Calculations on WMoSSe3 (space group P3m1) (under uniaxial strain of -1.5% in the [0001] direction) with rev-vdW-DF2 yield a mean lateral strain ε_lat of 0.085 %.
With PBE+D3(BJ), we obtain for Al2Tl2SSe3 (space group P3m1) (under uniaxial strain of -1.6% in the [1-100] direction) a mean lateral strain ε_lat of 0.414 %.
With PBEsol, we obtain for Ga2CoFe (space group P4/mmm) (under uniaxial strain of -2.4% in the [110] direction) a mean lateral strain ε_lat of 0.724 %.
With LDA, we obtain for In2Ga2AlN5 (space group R3m) (+1% uniaxial strain along [11-20]) a mean lateral strain ε_lat of -0.250 %.
Calculations on ZnLiP (space group F-43m) (under uniaxial strain of +1% in the [001] direction) with PBEsol (remark: doubtful) yield a mean lateral strain ε_lat of -0.249 %.
With PBEsol, we obtain for ZnMgO2 (space group R-3m) (under uniaxial strain of -2% in the [0001] direction) a mean lateral strain ε_lat of 0.502 %.
Calculations on W3KO9 (space group P6mm) (under uniaxial strain of +1.6% in the [0001] direction) with PBE yield a mean lateral strain ε_lat of -0.114 %.
With PBEsol, we obtain for D022 Al3Ta (under uniaxial strain of +1% in the [110] direction) a mean lateral strain ε_lat of -0.137 %.